Task: estimate the DFT (r2SCAN) result for a Zr atom occupying a Ti lattice site (Zr<sub>Ti</sub>) (site 1 of 2) in Ti<sub>4</sub>MoC<sub>5</sub> in R-3m (25% Zr).
Answer: a 3.116 Å, c 38.28 Å, ⟨d⟩ from the doped site to its 6 NNs 2.291 Å and volume change per atom 5.684 %

Q: What does DFT (r2SCAN) give for PtSnSe(100) in Pca2<sub>1</sub> (9.4 Å film) (remark: doubtful: it includes the strain energy of another functional's geometry)?
A: The specific surface energy is 1.01 J m-2.

Task: estimate the SCAN+rVV10 result for the (100) surface of NaIO3 in Pnma (9.6 Å film) (remark: doubtful: it includes the strain energy of another functional's geometry).
Answer: specific surface energy 0.46 J m-2

Q: What does DFT (r2SCAN) give for a neutral vacant Al site (Va<sub>Al</sub>) (site 2 of 2) in Ga<sub>4</sub>Al<sub>2</sub>PAs<sub>5</sub> in Pm (24-atom cell, from the pure elements) (remark: doubtful)?
A: The formation enthalpy is 4.22 eV.

Task: estimate the DFT (PBEsol) result for MnAg<sub>6</sub>Pt<sub>2</sub> in Immm.
Answer: D<sub>calc</sub> 12.67 g cm⁻³, mean nearest-neighbour (NN) spacing 2.737 Å, a 4.073 Å, cell length b 8.294 Å, c 8.475 Å and average distance d<sub>avg</sub> from Pt to the 12 nearest atoms 2.828 Å

Task: estimate the PET-OMat-S (machine-learned potential) result for CaZnPtGe<sub>2</sub>(100) in I-4m2 (6.2 Å film).
Answer: specific surface energy 0.79 J m-2

Q: What does DFT (r2SCAN) give for a neutral Ge-on-Zn antisite in ZnGeN2 in R3m (28-atom cell, from the pure elements)?
A: The formation enthalpy is 1.52 eV.

Task: estimate the HISS result for Au substituting for Ag in Pt3Ag in P-6m2 (1 in 9).
Answer: average DOS within approximately ±0.4 eV of the Fermi level 0.602 states/eV per atom